DFT results

Crystal; Space group; Case; Functional; Remark; Result
solid Pt(C8H5F3NO)2 (C8H5F3NO has SMILES [O-]C(=Cc1ccccn1)C(F)(F)F); -; molecular solid, P-1, 2 f.u. per primitive cell; rev-vdW-DF2; "this method missed its lab check on differences between like compounds; this functional's sublimation energies depend on the pseudopotentials"; heat of sublimation at 298 K 141.8 kJ mol⁻¹
Sn; #141; white-tin-type structure; RPBE; -; "lattice parameter a 6.002 Å; c 3.248 Å"
InP(110) surface without adsorbates; -; "reaction CBr4(g) → CBr3* + Br* (dissociative adsorption; CBr3 goes to the P atom and Br to the In atom) at two top atoms that face each other across a trough (bare In and bare P), in-plane supercell area 1.47 nm²"; transition-state theory on RPBE//r²SCAN+rVV10; "r2SCAN+rVV10 missed its lab check on barriers; its electronic state is in doubt"; "common logarithm of the barrier-crossing frequency per free site, in s⁻¹, from the gas at 1 Torr and 400 °C -6.0; common logarithm of the barrier-crossing frequency per free site, in s⁻¹, from the gas at 1 Torr and 550 °C -4.5; common logarithm of the barrier-crossing frequency per free site, in s⁻¹, from the gas at 1 Torr and 700 °C -3.3"
rhenium at the [1-10] tilt Σ3 (111) symmetric coincidence-site-lattice grain boundary in BCC W; -; area per solute atom of 0.70 nm²; r2SCAN meta-GGA; only its sign was checked against measurements; "change in Griffith work of interfacial separation per solute atom (Rice-Wang, negative if embrittling), solute at the energetically preferred site on either fracture surface 0.13 eV; W_sep(segregated) − W_sep(clean), solute at the lowest-energy site on either fracture surface 0.03 J m⁻²"
(50-54) twin grain boundary in WC-structured TaN; -; -; PBEsol + Landauer transport; "the same calculation in r2SCAN missed its lab check on pure metals' clean boundaries; a lower structure may exist; sensitive to the cell, as the crystal has few channels"; "specific resistance 46.5 fΩ m²; mean reflection coefficient for electrons 66.0 %; Landauer conductance per unit area 0.01419 ×10¹⁵ S/m²"
amorphous mixed oxide of indium, gallium and zinc in the atomic proportions 1:1:4; -; "O atom (bonded to 1 Ga and 3 Zn; 3.57 Å from the defect) at interstitial H (charge +1; as a hydroxyl; nearest metals Zn at 2.3 Å, Ga at 2.6 Å, Ga at 2.7 Å, In at 2.9 Å and Zn at 2.9 Å)"; r2SCAN meta-GGA; "such values missed their lab check; a learned potential made the glass; the sign means little, as η is near 1"; "¹⁷O NMR quadrupolar coupling parameter C_Q 3.47 MHz; quadrupolar asymmetry 0.97"
ligand-exchange pathway from MoHF5 + BH3 to MoH2F4 + BH2F in the gas phase; -; -; collision theory for hard spheres 5 Å across; "not checked against measurements; no saddle was found, and the real rate may be far lower; a second search found a slower path, over a saddle"; "log10 k∞ at 100 °C (upper limit, k∞ in cm³ molecule⁻¹ s⁻¹) -9.2; log10 k∞ at 200 °C (upper limit, k∞ in cm³ molecule⁻¹ s⁻¹) -9.2; log10 k∞ at 300 °C (upper limit, k∞ in cm³ molecule⁻¹ s⁻¹) -9.1; log10 k∞ at 400 °C (upper limit, k∞ in cm³ molecule⁻¹ s⁻¹) -9.1"
amorphous mixed oxide of indium, gallium and zinc in the atomic proportions 1:2:1; -; random O atom, free of defects; LAK with a full core hole on r²SCAN geometries; "such values missed their lab check; a learned potential made the glass"; "centroid of the O K-edge X-ray absorption spectrum from 528 to 548 eV, broadened by 1 eV, aligned to the experimental peak of ZnO and averaged over the 7 O sites coordinated by 2 In and 1 Ga 538.51 eV; E_centroid (O K-edge XAS, 528–548 eV, 1 eV broadening, calibrated to expt. ZnO peak, avg. of the 6 sites bonded to 2 In + 1 Ga + 1 Zn) 538.59 eV; centroid of the O K-edge X-ray absorption spectrum from 528 to 548 eV, broadened by 1 eV, aligned to the experimental peak of ZnO and averaged over the 14 O sites coordinated by 1 In and 2 Ga 538.61 eV; E_centroid (O K-edge XAS, 528–548 eV, 1 eV broadening, calibrated to expt. ZnO peak, avg. of the 4 sites bonded to 1 In + 2 Ga + 1 Zn) 538.82 eV; E_centroid (O K-edge XAS, 528–548 eV, 1 eV broadening, calibrated to expt. ZnO peak, avg. of the 8 sites bonded to 1 In + 1 Ga + 1 Zn) 538.43 eV; E_centroid (O K-edge XAS, 528–548 eV, 1 eV broadening, calibrated to expt. ZnO peak, avg. of the 4 sites bonded to 1 In + 1 Ga + 2 Zn) 538.43 eV"
N2H4 adsorption on fluorinated rutile-phase TiO2(110) (5.2 F_t and 5.2 F_br per nm²); -; molecular adsorption, coverage 0.87 nm⁻²; r²SCAN+rVV10; "not checked against measurements; depends on the slab's thickness; the surface is metastable, as it has a lower form"; E_slab+ads − E_slab − E_ads,free -1.25 eV
ferroelectric orthorhombic HfO2; -; C-H pair (C(O)–H(i)), charge +3, at a 3-fold site of O, C1 symmetry, local vibrational mode: the highest of 5, mainly a stretch of C-H; HSE06 at r²SCAN's lattice; -; ω_harm 3057 cm-1
dangling bond of O3≡Si• type near the SiO2/Si0.75Ge0.25(001) interface (Si0.75Ge0.25 strained to Si); -; 3.6 Å into the amorphous SiO2 from interface 2, total charge 0, reaction: Si• + H2S → Si-SH + H; r2SCAN meta-GGA; "one path at one site in one model; only H's modes are counted, with one too many at the saddle; not checked against measurements"; "ZPE correction to Ea,fwd with ordinary hydrogen (protium) -0.148 eV; ΔE_ZPE‡ (forward, D) -0.105 eV; zero-point correction to the reverse barrier with hydrogen 0.031 eV; zero-point shift of the backward barrier, ²H 0.022 eV; ZPE correction to the reaction energy (H) -0.179 eV; ΔZPE of reaction for D -0.127 eV"
amorphous In-Ga oxide (In:Ga = 2:1); -; "O atom (bonded to 4 In; 3.31 Å from the defect) at an O vacancy (charge +2; the missing O was bonded to 3 In; nearest metals In at 2.2 Å, In at 2.3 Å, In at 2.5 Å, In at 3.4 Å and In at 3.4 Å)"; r2SCAN meta-GGA; "not checked against measurements; a learned potential made the glass; without the cell's charged background, about 0.2 eV higher per unit of positive charge; with the core hole its sign may differ"; "initial-state contribution to the O 1s binding energy shift from the average over O atoms in the defect-free film 0.15 eV; O 1s binding energy shift in the initial-state approximation, relative to the same atom without the defect 0.25 eV"
a-HfO2 on a-InGaZn4O7; -; "Ga atom (bonded to 3 O at 1.76 to 1.80 Å; 1.8 Å from the defect's centre; 2.7 Å into the amorphous InGaZn4O7 from the interface) at an O vacancy (charge +2; 2.0 Å into the amorphous InGaZn4O7 from the interface) in a stack"; r²SCAN ΔSCF on HSE06 geometries; "atoms' shifts narrowly missed their lab check; one small model of the interface; includes a wider rearrangement of the stack; atoms move off their sites"; gallium 2p binding energy minus its average over the interior of the amorphous InGaZn4O7 lacking the defect 0.61 eV
β-Si3N4(0001) with 6.0 NH2 and 6.0 NH per nm²; -; "etch step (*N)2(*NH)Ti(NH2) + HCl(g) → (*N)2(*NH)TiCl + NH3(g) (HCl replacing NH2; Ti in place of the reacting Si atom), 1.50 nm² cell"; RPBE//r²SCAN+rVV10; "r2SCAN+rVV10 missed its lab check on barriers; a higher saddle may lie on the way; the saddle covers only a later part of the step"; "reaction barrier relative to the initial structure of the pathway 0.01 eV; relative TS energy (separated reactants = 0) -0.75 eV; overall activation energy (maximum energy rise from any state to any later state, desorption included) 0.01 eV"
CaTiO3 in the perovskite structure with 1 Zn and 2 La substituting for Ti and Ca, respectively, per 8 f.u.; -; most stable configuration found, fully relaxed, P1 symmetry, pseudocubic a ≤ b ≤ c; DFT-LDA; "not checked against measurements; the perovskite cell's tilts and polarity may come from its cation order; includes local shifts around the defects"; "average Ti polar off-centering along a 0.000 Å; site-averaged Ti polar displacement δb 0.002 Å; average c-axis polar displacement of titanium atoms 0.029 Å"
monoclinic ZrO2; P21/c; Ga on Zr's site next to N on O's site, charge -1, spin 1/2, on the O site with 3 Zr at a mean 2.09 Å, about C1 symmetry, nucleus: O with 3 Zr at 2.05 to 2.17 Å, 2.8 Å from the atom with the most spin; DD-PBE0 on HSE06 geometries; this charge is never the stable one; "isotropic ¹⁷O hyperfine constant A_iso -11.3 MHz; uniaxial hyperfine constant b of the oxygen-17 nucleus (A∥ = a + 2b) -5.62 MHz; ¹⁷O CQ 0.75 MHz; Voronoi spin population of the atom 0.034 electrons"
intermediate of the gas-phase addition Nb((CH3)3CN)(N(CH3)2)3 + BH3 → NbH(BH2NC(CH3)3)(N(CH3)2)3; -; singlet state, old and new bonds both present; ωB97M-V//ωB97X-D3(BJ); not checked against measurements; enthalpy change from the free reactants at 298 K -159.9 kJ mol⁻¹
cubic Y2O3; Ia-3; Bi on Y's site, charge +1, spin 1/2, on the Y site with 6 O at a mean 2.28 Å, about S6 symmetry, nucleus: Bi with 6 O at 2.25 to 2.26 Å, part of the defect and with the most spin; DD-PBE0 on HSE06 geometries; "this charge is never the stable one; the isotropic part lacks core polarization"; "isotropic ²⁰⁹Bi hyperfine coupling a 27027 MHz; anisotropic ²⁰⁹Bi hyperfine constant b (A∥ = a + 2b) 3.03 MHz"
monoclinic Ga2O3; -; Ca-vacancy pair (Ca(Ga)–V(Ga)), first Ga site 4-coordinate by O, mean 1.84 Å, second Ga site 6-coordinate by O, mean 2.00 Å, spin-only moments 1 μB (charge +1) and 2 μB (charge 0); HSE06 hybrid DFT; "the same atoms are lower as another defect; the spin is unsure; may be a broken-symmetry spin state; such values missed their lab check"; "energy released on relaxing charge state +1 from the equilibrium geometry of charge state 0 to its own 1.20 eV; S (q = +1, from the q = 0 geometry) 31; effective phonon frequency ħΩ for charge state +1 in the +1/0 configuration coordinate diagram 32 meV; energy released on relaxing charge state 0 from the equilibrium geometry of charge state +1 to its own 1.28 eV; S (q = 0, from the q = +1 geometry) 31; effective phonon frequency ħΩ for charge state 0 in the +1/0 configuration coordinate diagram 36 meV"
aqueous cleavage of the Si-N bond of Si(OSi(OH)3)(OH)2-NHSiH3 (a cluster model of nitride with silica on it) by F⁻ with NH4⁺; -; 1 M pre-complexed etchant, +3 explicit H2O, associative route; PBE0-D3(BJ)/SMD//B3LYP-D4; "this method missed its lab check; ωB97M-V's Si-N barriers are far below those from measured etch rates"; "overall free-energy barrier ΔG‡ (25 °C, largest climb from the reactants or any earlier minimum) 46.9 kJ mol⁻¹; log10 k (Eyring, per bond, k in s⁻¹, 25 °C, 1 M preassociated etchant) 4.6"
cerium-doped R3m InGaZnO4 with a dopant concentration of 1.4×10²¹ cm⁻³ (11.1% of the indium sites); -; ordered uncharged dopants in a crystal with separate gallium and zinc layers, r2SCAN-optimized lattice of the undoped material, spin-orbit effects ignored; TASK on r²SCAN geometries; "not checked against measurements; dopant states pin the Fermi level, so the carrier count is an estimate"; "band velocity relative to the undoped band's (corrected for the array's band folding, conduction band, at the level that 0.5 electrons per dopant would reach) 0.98; spectral weight kept by the unfolded band (conduction band, at the level that 0.5 electrons per dopant would reach) 90 %; share of the band on Ce (conduction band, at the level that 0.5 electrons per dopant would reach) 3.3 %; share of the band on the replaced atom before doping (conduction band, at the level that 0.5 electrons per dopant would reach) 2.8 %"
Si2N2O film on the Si(001) substrate; -; "Si atom (bonded to 1 N at 1.76 Å and 3 Si at 2.35 to 2.47 Å; 1.3 Å from the defect's centre; 0.7 Å into the Si from the interface) at an O vacancy (charge 0; 0.5 Å into the amorphous Si2N2O from the interface) in a stack"; HSE06 hybrid DFT; one small model of the interface; q_Si (IAO, ground state) 0.38 e
Mo3Si; #223; S hopping between interstitial positions; RPBE + harmonic transition-state theory on rescaled r²SCAN geometries and vibrations; "not checked against measurements; most of the impurity would be trapped at vacancies, so a measured diffusivity would be lower"; "log₁₀[D(100 °C)/(m² s⁻¹)] -11.5; log₁₀[D(400 °C)/(m² s⁻¹)] -9.3; log₁₀[D(800 °C)/(m² s⁻¹)] -8.3; effective activation energy of diffusivity, −kB d(ln D)/d(1/T), at 400 °C 0.36 eV; log₁₀ of the diffusivity prefactor in m²/s at 400 °C -6.6"
an N vacancy with added O near the interface of Al2SiO5 on GaN(0001); -; 1.5 Å into the GaN from interface 1, the Ga face, (0001), of GaN against Al2SiO5; HSE06 hybrid DFT; "one site in one model; one charge is only metastable; this method missed its lab check"; "+1/0 CTL relative to the GaN VBM 3.70 eV; +1/-1 CTL relative to the GaN VBM 3.58 eV; 0/-1 CTL relative to the GaN VBM 3.47 eV"
zincblende BN; -; O-H pair (O(N)–H(i)), charge 0, C3v symmetry, local vibrational mode: the highest of 2, mainly a stretch of B-H; r2SCAN meta-GGA; -; "kinetic energy distribution (KED) fraction for the H atom in the defect 0.94; kinetic energy fraction of the mode localized on a B neighbor at 1.12 Å from the defect H 0.05; angle between ⟨111⟩ and the displacement of the defect H atom 0 °"
ordered Ga0.5Al0.5Sb; #115; Sn atom occupying a Ga lattice site, atomically ordered alloy, each species in equilibrium with its pure elemental phase; rev-vdW-DF2 with HSE06 band edges; not checked against measurements; "defect formation enthalpy with the Fermi energy at midgap 0.70 eV; thermodynamically stable charge state at EF = E_VBM + Eg/2 1 e"
polar Pca2₁ phase of ZrO2 with 3.12 cat.% Si and 3.12 cat.% Sn; -; zero stress, single Zr30SiSnO64 SQS, homogeneous polarization switching via the tetragonal phase; DFT (PBEsol); not checked against measurements; "ferroelectric switching barrier 12.7 meV per formula unit; relative energy of the reversed state (initial state = 0, dopants not redistributed) 8.4 meV per formula unit; spontaneous polarization Ps (half the switched charge along c) 43.7 μC/cm²"
gaseous SeCl(OSiMe3); -; name: chloro(trimethylsiloxo)selenium; ωB97M-V//ωB97X-D3(BJ); -; "Se-centred 4p character of the orbital holding the additional electron in the structurally relaxed anion 81 %; Cl-centred 3p character of the orbital holding the additional electron in the structurally relaxed anion 10 %; O-centred 2p character of the orbital holding the additional electron in the structurally relaxed anion 7 %; r.m.s. radius of the attached electron's orbital in the geometry-optimised anion 1.7 Å"
V_Ga near the interface of SiO2 on polar GaN surfaces; -; d = 1.2 Å from interface 2 into GaN, (000-1) N-face of GaN abutting SiO2, NN: 4 N; HISS; "one site in one model; includes a wider rearrangement of the stack; not converged with the cell's size; the same calculation in HSE06 missed its lab check"; "+3/+2 CTL relative to the GaN VBM 1.20 eV; +2/+1 CTL relative to the GaN VBM 1.96 eV; +1/0 CTL relative to the GaN VBM 1.79 eV"
AlN(10-10) fully covered with Al-NH2 and N-H groups (one NH2 per top Al, one H per top N); -; "Cl atom (bonded to Ti; one of 4 alike) of intact adsorbed TiCl4, adsorbed at an areal density of 1.08/nm²"; PBEsol ΔSCF on r²SCAN+rVV10 geometries; its lab check passed, but had no case like this; Cl 2p3/2 binding energy (referenced to the vacuum level of the adsorbate-free surface, calibrated to one measured line) 202.38 eV
amorphous InGaZnO4 with 6.9 OH per nm²; -; band of the torsion of OH bonded to Ga (one mode per cell) at the reacting site before the step O-H* + SiMe3(NMe2) → O-SiMe3* + HNMe2, 1.2 nm² cell; r²SCAN+rVV10; "not checked against measurements; one small patch, and a learned potential made the glass"; surface-normal component of the infrared intensity per cell 19 km/mol
amorphous In-Ga-O with In:Ga = 3:1; -; "O atom (bonded to 3 In; to 4 In without the defect; 3.06 Å from the defect) at an O vacancy with one H 3.7 Å away (charge -1; as H on metal; the missing O was bonded to 2 In and 1 Ga; the metals nearest to the vacant site are In at 2.0 Å, In at 2.0 Å, In at 3.4 Å, In at 3.4 Å and In at 3.5 Å)"; HSE06 on r²SCAN geometries; "such values missed their lab check; a learned potential made the glass; metals trap two of the electrons, and in HSE06 such forms are almost never as stable as charge +1"; ¹⁷O NMR quadrupolar coupling parameter C_Q 4.75 MHz